Simulation summary

Calculations on LaPO (space group P21/m) with r2SCAN meta-GGA yield a net magnetization of 0.0 μ_B/atom.
With r2SCAN meta-GGA, we obtain for lacunar spinel AlMo4S8 (space group F-43m) (remark: the magnetic order is undecided) a net magnetization of 0.1 μ_B/atom.
Calculations on Nb2VN5 (space group Cmcm) with r2SCAN meta-GGA yield a net magnetization of 0.0 μ_B/atom.
Calculations on Ti3Se2S2Cl4 (space group P2) with HSEsol yield a net magnetization of 0.0 μ_B/atom.
Calculations on PuH3 (space group I4/mmm) with r2SCAN meta-GGA yield a net magnetization of 0.0 μ_B/atom.
With r²SCAN+rVV10, we obtain for Mn2CuGe (space group P4/nmm) a net magnetization of 0.3 μ_B/atom.
With HSE06 hybrid DFT, we obtain for chalcopyrite CuInS2 a net magnetization of 0.0 μ_B/atom.
Calculations on Ta4ReRu3 (space group Im-3m) with DFT (PBE) yield a net magnetization of 0.0 μ_B/atom.
With r2SCAN meta-GGA, we obtain for LuPaRh2 (space group P21/c) a net magnetization of 0.0 μ_B/atom.
With r2SCAN meta-GGA, we obtain for Y2TaReN6 (space group C2) a net magnetization of 0.0 μ_B/atom.
Calculations on Sr3Fe2Si3O12 (space group Ia-3d) with r2SCAN meta-GGA yield a net magnetization of 0.0 μ_B/atom.
Calculations on Mn2Cr(PO4)2 (space group P21/c) with r²SCAN+U yield a net magnetization of 0.0 μ_B/atom.
With r2SCAN meta-GGA, we obtain for monoclinic LiMnO2 a net magnetization of 0.0 μ_B/atom.
Calculations on Cs2SnCl4 (space group I4/mmm) with HSEsol yield a net magnetization of 0.0 μ_B/atom.
With r2SCAN meta-GGA, we obtain for Ba3TiO5 (space group I4cm) a net magnetization of 0.0 μ_B/atom.
Calculations on TlGaF4 (space group I4/mcm) with r²SCAN+rVV10 yield a net magnetization of 0.0 μ_B/atom.